crystal  symmetry  system  functional  formation energy [eV per atom]  lab value
ZrAs2O7  P21  -  r2SCAN meta-GGA  -2.03  -
Rb2NaGdH6  Fm-3m  -  r2SCAN meta-GGA  -0.33  -
Ti₁₈Al₅Sn₇N₉  Cm, No. 8  -  DFT (PBEsol)  -1.14  -
PmAlO₃  Pnma, No. 62  -  BEEF-vdW  -3.29  -
Cs2Ni(CN)4  I4/mcm  -  r2SCAN meta-GGA  -0.20  -
Co₅Ga₄Ge  R3̄m, No. 166  -  r2SCAN meta-GGA  -0.14  -
gallium ferrite  C2/m, No. 12  -  r²SCAN+U  -1.92  -
MgHf₃N₄  I4/mmm, No. 139  -  r2SCAN meta-GGA  -1.81  -
barium metaniobate  Pmma, No. 51  -  HSE06 hybrid DFT  -2.92  -
Ba₂₈In₂₄OSe₁₉  Cm, No. 8  -  r²SCAN+rVV10  -1.56  -
CaAl2ThO6  Pmma  -  r2SCAN meta-GGA  -3.57  -
GdMnSc₂₂Te₁₂Se₂₄  Pmm2, No. 25  -  r²SCAN+rVV10  -1.71  -
BeB₂N₂  P3m1, No. 156  -  r2SCAN meta-GGA  -0.66  -
ZnGe₂I₆  Fdd2, No. 43  -  r²SCAN+rVV10  -0.39  -
V₃NiO  Cmcm, No. 63  -  r2SCAN meta-GGA  -0.88  -
CuGe₇V₈O₃₂  Cm, No. 8  -  r2SCAN meta-GGA  -2.15  -
Ba₄LaIn₂HfO₁₀  P4/mmm, No. 123  ISPIN = 1  r2SCAN meta-GGA  -2.88  -
Ti₆PdGe  Pm3̄, No. 200  -  r2SCAN meta-GGA  -0.40  -
Ti₂Ga₅Ge  P4̄m2, No. 115  -  r2SCAN meta-GGA  -0.37  -
arsenic pentoxide  Pnma, No. 62  -  r2SCAN meta-GGA  -0.84  As2O5 (P212121): formation enthalpy -921 kJ/mol (298 K)
ZnIn₃P₄  P4̄3m, No. 215  -  r²SCAN+rVV10  -0.24  -
CuCd₃  P6₃/mmc, No. 194  -  r²SCAN+rVV10  0.04  -
MgCu₃  R3̄m, No. 166  -  r2SCAN meta-GGA  -0.06  -
V3Cr3C  Fd-3m  -  r2SCAN meta-GGA  -0.09  -